Calculated properties

| Compound | Space group | System | Functional | Remark | Highest optical phonon frequency at Γ [1/cm] |
|---|---|---|---|---|---|
| TaRuO4 | Pmn21 | - | SevenNet-0 (machine-learned potential) | without LO-TO splitting | 700 |
| TiZn2 | Fd-3m | - | PBEsol | without LO-TO splitting | 333 |
| ordered Sn0.25Si0.75 | Pm | - | SevenNet-l3i5 (machine-learned potential) | without LO-TO splitting | 444 |
| B1 titanium monocarbide | - | +1.5% biaxial strain in the (001) plane, other dimensions held | GFN1-xTB (tight binding) | without LO-TO splitting | 378 |